DFT results

TiMo2Ge6 [#21], Al at the Ge position (Al_Ge) (next to 5 Ge, 2 Mo and 3 Ti), 1 in every 24 substituted; HSE06; N(E) within ~0.4 eV of E_F: 0.261 states/eV per atom